Relaxed structures from a DFT study of B2H6 adsorbed on bare Cu2O(111)

They can include metastable forms and reference structures, such as a clean host or a free molecule. Learned potentials proposed many of the starting structures, and made any amorphous part.

A slab (B2Cu64H6O32), relaxed in r2SCAN+rVV10 with the first 48 atoms held:
104
Lattice="11.9648 0 0 -5.9824 10.3618 0 0 0 30" pbc="T T F"
O 3.5 1.739 5
O 9.482 1.739 5
O 0.509 6.92 5
O 6.491 6.92 5
Cu -1.04 2.603 5.627
Cu 4.942 2.603 5.627
Cu -4.031 7.784 5.627
Cu 1.951 7.784 5.627
Cu 3.378 0.077 5.687
Cu 9.361 0.077 5.687
Cu 2.124 2.662 5.716
Cu 8.107 2.662 5.716
Cu 0.387 5.258 5.687
Cu 6.369 5.258 5.687
Cu -0.867 7.843 5.716
Cu 5.116 7.843 5.716
O 0.505 3.472 6.111
O 6.487 3.472 6.111
O -2.486 8.653 6.111
O 3.496 8.653 6.111
Cu -2.011 4.684 6.224
Cu 3.971 4.684 6.224
Cu -5.002 9.865 6.224
Cu 0.98 9.865 6.224
O -0.15 0.395 7.472
O 5.833 0.395 7.472
O -3.141 5.576 7.472
O 2.841 5.576 7.472
Cu 0.05 3.676 7.914
Cu 6.032 3.676 7.914
Cu -2.941 8.857 7.914
Cu 3.041 8.857 7.914
Cu 1.334 1.229 8.211
Cu 4.325 1.218 8.158
Cu 7.316 1.229 8.211
Cu 10.307 1.218 8.158
Cu -1.658 6.41 8.211
Cu 1.334 6.399 8.158
Cu 4.325 6.41 8.211
Cu 7.316 6.399 8.158
Cu 2.772 3.872 8.253
Cu 8.754 3.872 8.253
Cu -0.219 9.053 8.253
Cu 5.763 9.053 8.253
O 2.842 2.11 8.836
O 8.824 2.11 8.836
O -0.149 7.291 8.836
O 5.833 7.291 8.836
O -0.374 3.912 9.712
O -3.401 9.065 9.71
O 5.846 3.866 9.758
O 2.82 9.007 9.754
Cu 5.802 2.096 10.317
Cu 1.208 4.704 10.286
Cu 2.865 7.251 10.345
Cu -1.819 9.873 10.255
Cu 4.314 4.662 10.422
Cu -1.835 4.835 10.412
Cu 1.291 9.841 10.415
Cu -0.351 2.207 10.463
Cu 7.289 4.796 10.495
Cu -3.361 7.397 10.542
Cu 4.263 9.91 10.518
Cu -4.831 9.976 10.489
Cu 8.514 1.895 10.624
Cu -0.398 7.548 10.641
Cu 2.61 2.31 10.659
Cu 5.781 7.239 10.669
O 5.706 0.335 10.905
O 2.76 5.494 10.95
O -0.296 0.521 11.246
O -3.233 5.698 11.284
Cu 9.964 3.017 12.211
Cu 4.631 0.94 12.346
O 2.226 2.675 12.45
Cu 1.708 6.062 12.409
O -0.709 7.891 12.445
O 8.401 1.89 12.46
O 5.739 7.154 12.507
Cu 8.55 0.082 12.758
Cu 0.693 3.651 12.778
Cu -0.711 6.102 12.836
Cu 4.097 7.942 12.792
Cu 7.065 8.394 12.817
Cu 2.283 0.892 12.936
Cu 6.855 2.797 12.874
Cu 3.928 3.188 12.92
Cu 5.744 5.356 12.897
Cu 1.022 8.292 12.891
Cu -2.217 8.873 12.862
Cu 11.26 0.926 13.027
Cu 8.285 4.879 12.972
O -0.982 4.327 13.311
O 2.645 8.772 13.449
O -3.736 9.569 13.536
O 5.493 3.716 13.607
H 10.444 0.907 14.42
H 8.995 4.351 14.442
H 0.136 2.264 14.59
B -1.695 4.149 14.556
H 10.094 2.803 14.807
B -0.946 1.895 14.991
H -1.266 4.643 15.555
H 10.983 1.619 16.15

A slab (B2Cu64H6O32), relaxed in r2SCAN+rVV10 with the first 48 atoms held:
104
Lattice="11.9648 0 0 -5.9824 10.3618 0 0 0 30" pbc="T T F"
O 3.5 1.739 5
O 9.482 1.739 5
O 0.509 6.92 5
O 6.491 6.92 5
Cu -1.04 2.603 5.627
Cu 4.942 2.603 5.627
Cu -4.031 7.784 5.627
Cu 1.951 7.784 5.627
Cu 3.378 0.077 5.687
Cu 9.361 0.077 5.687
Cu 2.124 2.662 5.716
Cu 8.107 2.662 5.716
Cu 0.387 5.258 5.687
Cu 6.369 5.258 5.687
Cu -0.867 7.843 5.716
Cu 5.116 7.843 5.716
O 0.505 3.472 6.111
O 6.487 3.472 6.111
O -2.486 8.653 6.111
O 3.496 8.653 6.111
Cu -2.011 4.684 6.224
Cu 3.971 4.684 6.224
Cu -5.002 9.865 6.224
Cu 0.98 9.865 6.224
O -0.15 0.395 7.472
O 5.833 0.395 7.472
O -3.141 5.576 7.472
O 2.841 5.576 7.472
Cu 0.05 3.676 7.914
Cu 6.032 3.676 7.914
Cu -2.941 8.857 7.914
Cu 3.041 8.857 7.914
Cu 1.334 1.229 8.211
Cu 4.325 1.218 8.158
Cu 7.316 1.229 8.211
Cu 10.307 1.218 8.158
Cu -1.658 6.41 8.211
Cu 1.334 6.399 8.158
Cu 4.325 6.41 8.211
Cu 7.316 6.399 8.158
Cu 2.772 3.872 8.253
Cu 8.754 3.872 8.253
Cu -0.219 9.053 8.253
Cu 5.763 9.053 8.253
O 2.842 2.11 8.836
O 8.824 2.11 8.836
O -0.149 7.291 8.836
O 5.833 7.291 8.836
O 5.692 3.772 9.738
O -0.276 3.912 9.734
O -3.262 9.057 9.738
O 2.803 8.851 9.751
Cu 7.206 4.73 10.249
Cu -1.676 9.865 10.296
Cu 4.244 9.888 10.299
Cu 5.786 2.038 10.386
Cu -0.281 2.197 10.431
Cu -1.756 4.791 10.412
Cu -4.748 9.963 10.37
Cu 4.208 4.582 10.498
Cu 1.23 4.679 10.51
Cu 2.782 7.146 10.495
Cu -3.277 7.348 10.451
Cu 1.332 9.724 10.452
Cu 8.768 1.856 10.66
Cu 2.681 2.03 10.661
Cu 5.778 6.997 10.659
Cu -0.291 7.356 10.659
O 5.845 0.305 11.029
O 11.686 0.458 11.022
O 8.678 5.603 11.047
O 2.751 5.444 11.252
Cu 8.289 4.393 12.44
Cu 5.537 9.561 12.431
O 8.789 1.528 12.489
O 2.469 1.957 12.492
O 5.82 6.565 12.474
O -0.447 7.446 12.488
Cu 4.843 0.189 12.638
Cu 0.94 2.982 12.641
Cu -0.481 5.6 12.667
Cu 1.295 8.012 12.777
Cu 4.167 2.544 12.921
Cu 10.098 2.752 12.862
Cu 5.85 4.779 12.928
Cu 4.334 7.544 12.949
Cu 7.127 7.788 12.918
Cu -2.038 8.262 12.904
Cu 3.012 10.094 12.869
Cu 2.428 0.173 12.951
Cu 7.222 2.351 12.998
Cu 2.316 5.283 13.07
O -0.515 3.88 13.445
O 2.892 8.425 13.526
O 5.725 3.117 13.619
O -3.583 8.864 13.615
H 1.242 5.879 14.383
H 2.719 4.391 14.498
B -0.373 3.941 14.927
B 1.751 4.975 15.067
H 0.986 3.969 15.232
H -0.909 4.883 15.435
H -0.494 2.863 15.452
H 2.084 5.386 16.134
